{"formula": "A-site-ordered perovskite YCu3Mn4O12", "sg": "Im-3", "case": "temperature: 300, mass of: Y, mass: 300.0", "xc": "Boltzmann equation in r²SCAN+U, with Y's mass set to 300", "remark": "without scattering by electrons or spins; metallic, and in good metals electrons carry most of the heat; the lattice part leaves out scattering by electrons, so may be too high", "r2SCAN+U Boltzmann-transport lattice thermal conductivity κ_lat at 300 K, averaged over x, y and z, with the mass of one element artificially changed [W/m·K]": 5.86, "largest eigenvalue of the κ_l tensor at 300 K (Peierls–Boltzmann equation, r2SCAN+U, mass of one species rescaled) [W/m·K]": 5.86, "lowest directional κ_L at 300 K (r2SCAN+U, phonon BTE, one element's mass altered) [W/m·K]": 5.86, "r²SCAN+U Boltzmann-transport phonon thermal conductivity anisotropy factor (maximum/minimum) at 300 K with one element's atomic mass altered": 1.00, "average isotopically pure lattice thermal conductivity at 300 K (BTE, r2SCAN+U, atomic mass of one element modified) [W/m·K]": 5.92, "a-axis lattice thermal conductivity at 300 K (BTE, r2SCAN+U, atomic mass of one element modified) [W/m·K]": 5.86}
{"formula": "cobalt gallate (CoGa2O4)", "sg": "Fd-3m", "case": "temperature: 300, mass of: Ga, mass: 52.0", "xc": "Boltzmann equation in r²SCAN+U, with Ga's mass set to 52", "remark": "without scattering by spins", "r2SCAN+U Boltzmann-transport lattice thermal conductivity κ_lat at 300 K, averaged over x, y and z, with the mass of one element artificially changed [W/m·K]": 24.68, "largest eigenvalue of the κ_l tensor at 300 K (Peierls–Boltzmann equation, r2SCAN+U, mass of one species rescaled) [W/m·K]": 24.68, "lowest directional κ_L at 300 K (r2SCAN+U, phonon BTE, one element's mass altered) [W/m·K]": 24.68, "r²SCAN+U Boltzmann-transport phonon thermal conductivity anisotropy factor (maximum/minimum) at 300 K with one element's atomic mass altered": 1.00, "average isotopically pure lattice thermal conductivity at 300 K (BTE, r2SCAN+U, atomic mass of one element modified) [W/m·K]": 24.79, "a-axis lattice thermal conductivity at 300 K (BTE, r2SCAN+U, atomic mass of one element modified) [W/m·K]": 24.68}